Computed values

At the HISS level, a C dangling bond (backed by three Si, a C adatom over a second-layer C) with N in place of the C near the interface of SiO2 on the polar faces of 4H-SiC (0.4 Å into the amorphous SiO2 from interface 1, the Si face (0001) of 4H-SiC against SiO2) (remark: one site in one model; the same calculation in HSE06 missed its lab check) shows a +2/+1 trap level above the valence band edge of 4H-SiC of 0.87 eV.

At the TASK level, a near-interface V_O at the 4H-SiC(0001)/Al2O3 interface (a-Al2O3/4H-SiC(000-1) C-face, interface 2, 1.8 Å into the a-Al2O3, site bonded to 3 Al) (remark: one site in one model; the glass itself may hold the carrier; not converged with the cell's size; the same calculation in HSE06 missed its lab check) shows a -1/-2 trap level above the valence band edge of 4H-SiC of 2.72 eV.